Simulation summary

Ba2Rh3Ge (space group R-3m) by r²SCAN => lightness in the CIE L*a*b* color space 78, redness (a*) 1, CIELAB b* 7, C* (CIELAB color) 7
Y4PtAg3 (space group Pmm2) by r²SCAN => average Bader volume of Y 17.2 Å3, average Bader volume of Pt 32.2 Å3, average Bader volume of Ag 30.3 Å3
α′-Ca(BH4)2 (space group I-42d) by r²SCAN => m_n* parallel to the (001) plane 0.74 m₀, m_e* along c 1.7 m₀
Sc2Pd3Zn4 (space group C2/m) by r²SCAN => mean atomic volume 15.6 Å^3/atom
Ba8Pt5 (space group Amm2) by r²SCAN => average Bader volume of Ba 30.9 Å3, average Bader volume of Pt 41.7 Å3
Ca2Pd5P2 (space group P4/mmm) by r²SCAN => hyperbolic bandwidth 0.00 eV, average interband dielectric loss factor ε″ over the 800–2500 nm band 36
C4H4O2 (space group P-1) by r2SCAN+rVV10 => ΔH_f -0.28 eV/atom
K4Np3VS8 (space group R-3m) by r2SCAN+rVV10 => mean atomic volume 25.2 Å^3/atom